| Crystal | Symmetry | Case | Method | Remark | Result |
|---|---|---|---|---|---|
| HfS2:Cl (space group P-3m1) with Cl substituting 1.04% of S, [Cl_S] = 3.1×10²⁰ cm⁻³ | - | bulk layered host at its undoped r2SCAN+rVV10 lattice constants, regularly spaced neutral dopants, without spin-orbit effects | LAK on r2SCAN+rVV10 geometries | not checked against measurements | shift of the valence band edge on doping (aligned at the host's cores) -0.029 eV; spectral weight kept by the valence band edge 98 %; share of the valence band edge on Cl 0.2 %; shift of the conduction band edge on doping (aligned at the host's cores) -0.029 eV; spectral weight kept by the conduction band edge 81 %; share of the conduction band edge on Cl 0.2 % |
| Zn diffusion along the (10-12)[1-210] symmetric tilt grain boundary in hcp Ru | - | - | RPBE | the same calculation in r2SCAN missed its lab check | migration barrier of the pair of substitutional Zn and a vacancy on Ru sites (along [1-210]) 1.99 eV; migration barrier of the pair of substitutional Zn and a vacancy on Ru sites (along [10-1-1]) 2.34 eV |
| amorphous In-Zn mixed oxide with a molar In-to-Zn ratio of 1:1 | - | Zn atom (bonded to 4 O; to 5 O without the defect; 2.55 Å from the defect) at an O vacancy (charge 0; the missing O was bonded to 2 In and 2 Zn; nearest metals In at 1.7 Å, In at 2.0 Å, Zn at 2.1 Å, Zn at 2.5 Å and In at 3.6 Å) | r2SCAN meta-GGA | not checked against measurements; a learned potential made the glass; with the core hole its sign may differ | initial-state Zn 1s binding-energy shift (relative to its element's mean in the defect-free film) 0.46 eV; initial-state Zn 1s binding-energy shift (relative to the same atom without the defect) 0.31 eV |
| non-crystalline Al2O3 layer over a non-crystalline In3GaZn2O8 underlayer | - | Ga atom (bonded to 4 O at 1.85 to 1.92 Å; 2.8 Å from the defect's centre; 1.2 Å into the amorphous In3GaZn2O8 from the interface) at an O vacancy with added H (charge +1; 0.8 Å into the amorphous In3GaZn2O8 from the interface) in a stack | HSE06 hybrid DFT | one small model of the interface | intrinsic-atomic-orbital (IAO) charge of Ga (ground state) 1.05 e |
| tetragonal germanium dioxide | - | interstitial Cu atom | HSE06 hybrid DFT | a lower state may be missing; less sure for a partly filled d or f shell; the host's gap may be too narrow; this method missed its lab check | transition level above valence band (+2/+1) 2.58 eV; transition level below conduction band (+2/+1) 1.20 eV |
| Cl loss from adsorbed Al(CH3)2Cl to give Al(CH3)2* and Cl* on the Al/Ir termination of IrAl(110) in the presence of preadsorbed Ir (15.6 atoms nm⁻²) | - | 1.02 nm² of surface per periodic cell | harmonic transition-state theory on rev-vdW-DF2 | this method missed its lab check on clean surfaces' barriers; the barrier may be far too high, as the path may not begin at the reactant's lowest pose; may be too fast, as any rise to the separated fragments isn't counted | log10 of the reaction probability per collision from the gas (300 °C) 0.0 |
| α-cristobalite SiO2(101) at a single-silanol coverage of 4.9 groups/nm² | - | etch step (*NH)SiF(CH3)2 + HF(g) + NH3(g) → *NH2 + NH3(g) + SiF2(CH3)2(g) (HF breaking the last Si-N back bond, with NH3 as the proton's relay), computational cell spanning 1.63 nm² in the surface plane | HSE06-D3(BJ)//r2SCAN+rVV10 | r2SCAN+rVV10 missed its lab check on barriers; a higher saddle may lie on the way; a proton is already shared or passed in the adsorbed state | activation barrier (from the adsorbed state) 0.72 eV; overall barrier (largest rise from any state to a later one, desorption included) 1.13 eV |
| monoclinic zirconia | P21/c | Sc-Cl pair (Sc_{Zr}–Cl_{O}), charge +1, spin 1/2, on the O site with 3 Zr at a mean 2.09 Å, about C1 symmetry, nucleus: O with 3 Zr at 2.04 to 2.17 Å, 2.65 Å from the atom with the most spin | PBEsol on HSE06 geometries | this charge is never the stable one | isotropic ¹⁷O hyperfine coupling a -6.37 MHz; axial ¹⁷O hyperfine coupling b (A∥ = a + 2b) -13.0 MHz; quadrupole coupling eQVzz/h of ¹⁷O -1.26 MHz; net spin on the atom (in its Voronoi cell) 0.083 electrons |
| aminated monoclinic HfO2(001) slab with 3.8 NH2 and 3.8 OH per nm², both in bridge sites | - | C atom (in C7H5CoO2; bonded to O and Co) of reacted CoCp(CO)2 (turned into C7H7CoNO2 (with NH2 from the slab, on Hf)), surface coverage 0.95 nm⁻² | PBEsol ΔSCF on r2SCAN+rVV10 geometries | not checked against measurements; the surface is metastable, as it has a lower form; other products may be lower; less sure, as electrons probably drifted into a level that the hole pulls down | core-level C 1s binding-energy shift (relative to C bonded to O and Co in gaseous CoCp(CO)2) -2.26 eV |
| stack of two identically oriented WS2 monolayers gliding from the AbA BcB to the AbA CaC arrangement | - | biaxial strain of +1%, stacking sequence read from the bottom up, capital letters denote anions | rev-vdW-DF2 | not checked against measurements; this method probably binds layers somewhat too strongly | interlayer binding energy 22.08 meV/Å²; sliding barrier 15.94 meV per unit cell; sliding barrier per area 1.796 meV/Å² |
| protolytic cleavage of a ligand from HfF4 by CH3C(O)OH yielding Hf(CH3C(O)O)F3 and HF in the gas phase | - | - | CCSD(T)//ωB97X-D3(BJ) | the same calculation in ωB97M-V missed its lab check on transition metals' reaction enthalpies | reaction enthalpy at 298 K -11.1 kJ/mol |
| 4H-SiC(11-20), clean before adsorbing 29.8 F nm⁻² | - | simulation cell with a 1.07 nm² cross-section parallel to the surface | r2SCAN+rVV10 | a rebuilt layer, which a real surface needn't reach; from a provisional projection | mean F-Si ICOHP (added F bonded to 1 Si) -9.09 eV; mean F-Si bond order ICOBI (added F bonded to 1 Si) 0.67 |
| AlSb (F-43m) with Te on 3.12% of the Sb sites (5.4×10²⁰ cm⁻³) | - | periodic array of neutral dopants, at the undoped r2SCAN+rVV10 lattice, no spin-orbit coupling | TASK on r2SCAN geometries | not checked against measurements; the sampled k-points may miss some valleys | Fermi level above the conduction band edge (undoped host with as many electrons in jellium) 0.193 eV |
| β-PbF2(111) | - | reaction Pb* + 2 F* + 2 NH3(g) → Pb vacancy + PbF2(NH3)2(g) at a top Pb atom (originally bonded to 7 F), 1.35 nm² cell | HSE06-D3(BJ)//r2SCAN+rVV10 | not checked against measurements; the vacancy's form may be peculiar to r2SCAN+rVV10 | overall reaction energy per atom removed 1.68 eV |
| SiO2 on Si0.75Ge0.25(110) biaxially strained to the Si lattice constant | - | Si atom (bonded to 1 H at 1.51 Å, 1 O at 1.72 Å and 3 Si at 2.36 to 2.45 Å; bonded to the added H; 0.4 Å into the Si0.75Ge0.25 from the interface) at interstitial H (charge -1; 0.1 Å into the Si0.75Ge0.25 from the interface) in a stack | r2SCAN ΔSCF on HSE06 geometries | atoms' shifts narrowly missed their lab check; one small model of the interface; the frozen core made Si's shifts 12% too large in test molecules | core-level Si 2p binding-energy shift (relative to the same atom without the defect) -0.88 eV |
| C | Fd-3m | W on C's site, charge +2, W relaxed off the site | DFT (PBEsol) | from a small supercell, whose images affect the defect strongly | distance from W to C (the 3 nearest C among the neighbors of W and of its starting site) 1.83 Å; stretching force constant between W and C (the 3 nearest C among the neighbors of W and of its starting site) 40.3 eV/Å²; distance from W to C (the 4th nearest C among the neighbors of W and of its starting site) 2.09 Å; stretching force constant between W and C (the 4th nearest C among the neighbors of W and of its starting site) 11.8 eV/Å² |
| H transfer from adsorbed CH3CH(CH2)NC(CH3)NCH(CH3)CH3 to the Ni/Si-terminated NiSi(010) surface (unit cell with b < a < c) to give CH3CH(CH2)NC(CH2)NCH(CH3)CH3* and H* | - | - | r2SCAN+rVV10//rev-vdW-DF2 | the same calculation in rev-vdW-DF2 missed its lab check | activation barrier from the adsorbed reactant 0.77 eV |
| O vacancy in amorphous In–Sc–O with a cation ratio In:Sc of 5:1 | - | - | HSE06 hybrid DFT | a learned potential made the glass; probably too shallow; leaves out levels buried in the valence band | standard deviation over sites of the filled Kohn-Sham defect level (charge 0) 0.23 eV |
| MgZnSe2 | P-4m2 | interstitial P, an ordered alloy | r2SCAN+rVV10 with HSE06 band edges | a lower state may be missing; the guest may have taken a host atom's site; a further charge may be stable | highest stable charge 3 e |
| gaseous BCl2(NiPr2) | - | name: dichloro(diisopropylamino)borane | binary-encounter-Bethe (BEB) theory on G0W0 levels//ωB97X-D3(BJ) | not checked against measurements | total electron-impact ionization cross section at 70 eV 28.0 Å²; total electron-impact ionization cross section at 100 eV 27.1 Å²; total electron-impact ionization cross section at 200 eV 21.2 Å²; total electron-impact ionization cross section at 500 eV 12.3 Å²; total electron-impact ionization cross section at 1000 eV 7.43 Å² |
| clean (10-10) surface of β-Si3N4 | - | W atom (in F4W; bonded to 4 F, and to 2 N of the surface) of reacted WF6 (split into F4W (on N) and 2 × F (on Si)), surface coverage 0.76 nm⁻² | r2SCAN ΔSCF on r2SCAN+rVV10 geometries | not checked against measurements; other products may be lower; less sure, as electrons probably drifted into a level that the hole pulls down; less sure for a transition metal in a compound | core-level W 4f7/2 binding-energy shift (relative to W bonded to 6 F in gaseous WF6) -4.09 eV; final-state (screening) part of the W 4f7/2 shift (relative to W bonded to 6 F in gaseous WF6) -2.89 eV |
| cubic Al3InP4 | P-43m | Au substitutional on Al, atomically ordered alloy | DD-RSH-CAM | spin-orbit coupling matters here, and is left out; less sure for a partly filled d or f shell; a charge may not be stable | transition level above valence band (+2/+1) 0.02 eV; transition level below conduction band (+2/+1) 2.53 eV |
| As dangling bond (backed by two Ga and one Al) with added OH near the interface of Al2O3 on As-terminated GaAs(001) | - | 1.0 Å from interface 2 on the GaAs side, bottom As-terminated GaAs(001) surface in contact with Al2O3 | HSE06 hybrid DFT | one site in one model; the site was built around H, so may be tight; a lower structure may be missing; the passivant also bonds to other atoms; not checked against measurements | passivation reaction energy (negative if exothermic) exchanging atoms with O2 molecules and H2 molecules (Fermi level at mid-gap of GaAs) -2.57 eV; passivation reaction energy (negative if exothermic) from H2O, releasing 1/2 H2 (Fermi level at mid-gap of GaAs) 0.04 eV |
| gas-phase protonolysis TS for TiCl3F + HF → TiCl2F2 + HCl | - | singlet reaction channel | ωB97X-D3(BJ) | - | H-Cl distance (forming bond) 1.52 Å; H-Cl Mayer bond order (forming bond) 0.51 |